Calculated properties

[DFT-LDA] ordered In₀.₅Ga₀.₅S (P6₃mc, hexagonal): lowest zone-centre optic mode frequency (negative when imaginary) = 20.25 cm^-1
[GGA-PBEsol] Zintl phase sodium thallide, In replacing Tl, 12.5% In doping: lattice parameter a = 7.454 Å, average nearest-neighbor distance at the 8-coordinate dopant site = 3.213 Å, change in average atomic volume = -1.039 %
[GGA-PBE] ordered Mg₀.₅Zn₀.₅O (Pmn2₁, orthorhombic), (100) surface, thickness t = 5.0 Å: electron affinity (EA) = 3.45 eV
[DFT-LDA] Sb₂Se₂Te (R3m, rhombohedral) (remark: doubtful: it includes the strain energy of another functional's geometry): ΔE_f = -0.21 eV atom⁻¹
[GGA-PBE] scandium phosphate (ScPO₄) (I-4, tetragonal): lattice parameter a = 5.721 Å, c-axis lattice parameter = 8.093 Å
[GGA-PBEsol] Al₂B₃InN₆ (P31m, trigonal): cell volume per atom = 8.9 Å³ per atom
[GGA-PBEsol] gallium selenide (GaSe), neutral Se monovacancy in a sheet, 36-atom simulation cell, Se-rich chemical potentials: E_f = 2.72 eV
[PBE+D3(BJ)] bismuth telluride (Bi₂Te₃) (R-3m, rhombohedral), isolated sheet, 2-layer: cleavage energy = 0.46 J/m²
[DFT-LDA] Ni₂PdPtSi₂ (P3m1, trigonal), (11-20) surface, thickness t = 7.7 Å: surface energy = 1.85 J/m²
[optB88-vdW] Ge2Sb2Te5 (Cm), (010) surface, 6.0 Å film: electron affinity (EA) = 3.87 eV
[r²SCAN] In3Ga2AlN6 (Cm), Si substituting for Ga (site 1 of 2), 1 in 6: substitution energy E_sub = -0.48 eV
[MS2] HfTiO4 (P21), (001) surface, 15.1 Å film (remark: doubtful: it includes the strain energy of another functional's geometry): surface energy = 2.57 J/m²
[GGA-PBEsol] NiPd (R-3m, rhombohedral): average DOS within approximately ±0.4 eV of the Fermi level = 1.485 states/eV per atom, DOS spin polarization near E_F = -58.42 %, max. atomic spin moment m_s = 0.772 μ_B
[WC] L12 Pd₃Pt: VRH shear modulus G = 58.88 GPa, Young's modulus E in the Hill approximation = 162.6 GPa, alloy formation energy referenced to the Fm-3m phases of platinum and palladium = -21.57 meV atom⁻¹, Voigt-Reuss-Hill Poisson ratio ν_VRH = 0.381, aggregate compressional wave velocity V_P = 4.592 km/s, polycrystalline transverse sound velocity = 2.015 km/s
[GGA-PBEsol] Ta3NbC2 (P2/m), B substituting for C (site 2 of 4), 6.25% B: average DOS within approximately ±0.4 eV of the Fermi level = 0.379 states/eV per atom
[GGA-PBE] ordered InSb₀.₂₅As₀.₂₅P₀.₅ (P-42m, tetragonal) (remark: doubtful): θ_D^el = 222.7 K
[GGA-PBEsol] Pd2AgSn2 (P3m1), neutral Sn-on-Pd antisite (next to 3 Ag, 3 Pd and 5 Sn), 30-atom cell: average outward breathing displacement of the defect's nearest neighbours = 0.078 Å, largest displacement of a host atom = 0.300 Å
[GGA-PBE] sodium bismuth sulfide (NaBiS₂) (Fdd2, orthorhombic), (010) surface, thickness t = 11.6 Å: valence band maximum below the vacuum level = 4.85 eV
[PBE+D3] AlInO₃ (R32, rhombohedral): calculated bandgap energy = 2.59 eV
[HSE06@PBE] ordered ZnS₀.₅Te₀.₅ (R3m, rhombohedral), (11-20) surface, thickness t = 6.1 Å: calculated direct band gap = 2.749 eV
[GGA-PBE] CdMg₂S₃Se₃Zn₃ (P31m, trigonal): ΔE_f = -0.88 eV atom⁻¹
[GGA-PBE] GeNNa (P6₃mc, hexagonal), (11-20) surface, thickness t = 6.2 Å: calculated bandgap energy = 0.89 eV
[r²SCAN] calcium ruthenium trioxide (CaRuO₃) (I4/mcm, tetragonal) (remark: doubtful: it includes the strain energy of another functional's geometry): ΔE_f = -1.99 eV atom⁻¹
[GGA-PBE] ordered Sc₀.₈Ga₀.₂N (C2/m, monoclinic) (remark: doubtful: it includes the strain energy of another functional's geometry): ΔE_f = -1.56 eV atom⁻¹
[DFT-LDA] wurtzite AlP (P63mc), (11-20) surface, 7.7 Å film: valence band maximum below the vacuum level = 6.02 eV
[BLYP] molybdenum mononitride (MoN) (P6₃/mmc, hexagonal), (10-10) surface, thickness t = 4.9 Å: average DOS within approximately ±0.2 eV of the Fermi level = 0.530 states/eV per atom
[rev-vdW-DF2] PdPtS₂Se₂ (P2₁, monoclinic), neutral Se monovacancy (site 1 of 2), 24-atom supercell, elemental reference states: E_f = 2.44 eV
[DFT-LDA] GeSiTi (C2/c, monoclinic): average DOS within approximately ±0.2 eV of the Fermi level = 0.366 states/eV per atom
[SevenNet-l3i5 (machine-learned potential)] CaYAsS (P4/mmm), (110) surface, 8.5 Å film: surface energy = 0.55 J/m²
[PET-OMat-S (machine-learned potential)] CSi₇ (P1, triclinic), neutral Si monovacancy (site 6 of 7), -0.75% biaxial strain in the (001) plane (ordered crystal's axes), 32-atom supercell, C-rich conditions: E_f = 2.37 eV
[r²SCAN] moganite (SiO2) (C2/c), (001) surface, 10.3 Å film: average nearest-neighbor distance = 1.577 Å, slab thickness between the outermost nuclei = 9.046 Å, shortest interatomic distance = 1.528 Å
[GGA-PBE] HfNi₂Si₂ (I4/mmm, tetragonal), Bi replacing Si, 1 of 10 replaced: average DOS within approximately ±0.4 eV of the Fermi level = 0.489 states/eV per atom